## free-standing (110) slab of monoclinic (P21/c) Hf0.5Zr0.5O2 with 8 cation layers, cations ordered in alternating Hf and Zr planes, 4 H2O per surface, in-plane cell area 38 Å²
LDA on r2SCAN+rVV10 geometries results
remark: the same calculation in r2SCAN+rVV10 missed its lab check
surface energy per unit area (mean of both faces, relative to the crystal and free H2O at 0 K): -1.13 J/m^2
ΔE per adsorbed H2O with respect to the clean film (negative when adsorption is favored): -1.651 eV

## free-standing (-101) slab of monoclinic (P21/c) ZrO2 with 8 cation layers, 3 HCl adsorbed on each surface per 35 Å² cell
r2SCAN+rVV10 results
remark: not checked against measurements
surface energy per unit area (mean of both faces, relative to the crystal and free HCl at 0 K): -0.34 J/m^2
energy with respect to the bulk monoclinic (P21/c) phase and isolated HCl at 0 K: -93.5 meV per cation
ΔE per adsorbed HCl with respect to the clean film (negative when adsorption is favored): -1.467 eV

## free-standing HfO2 slab (parent phase: non-polar orthorhombic Pbcn, orientation: (111), cation layers: 5), top and bottom surfaces each with 1 HF added per 48 Å², Miller indices of the 4.9 × 5.7 × 5.2 Å cell
r2SCAN on r2SCAN+rVV10 geometries results
remark: not checked against measurements
surface energy per unit area (mean of both faces, relative to the crystal and free HF at 0 K): 0.62 J/m^2
energy with respect to the bulk monoclinic (P21/c) phase and isolated HF at 0 K: 278.2 meV per cation
E(parent bulk) − E(monoclinic P21/c bulk): 92.7 meV per cation
ΔE per adsorbed HF with respect to the clean film (negative when adsorption is favored): -2.614 eV